Computed values

Q: What does r²SCAN give for Y2Zr2N3 [C2/m]?
A: The volume per atom is 15.5 A^3/atom.